Calculated properties

hybrid DFT (HSE06) gives a threefold-coordinated C atom with one dangling bond and three Si neighbours, near the interface between SiO$_2$ and the polar (0001) and (000-1) faces of 4H-SiC (model no. 3) (0.7 Å into the 4H-SiC from interface 2, the C face, (000-1), of 4H-SiC against SiO2, total charge +1, reaction: C-H → bare C + H in a nearby bond) (remark: one path at one site in one model; the bonds that change differ from those named; the products have a lower arrangement; this method missed its lab check) an energy of the final state relative to the neutral passivated site alone and a hole at the valence edge of 4H-SiC of 2.45 eV.